First-principles data

1. 2H-silicon: PBEsol v_L (polycrystal) 8.666 km s⁻¹, transverse acoustic velocity v_T in polycrystalline form 5.106 km s⁻¹, Debye temperature (elastic) 620.3 K; vs experimental value: Si (Fd-3m): transverse speed of sound 5.41 km/s; Si (cubic, Fd-3m): longitudinal speed of sound 8.98 km/s (0 K), Debye temperature 645 K (single crystal)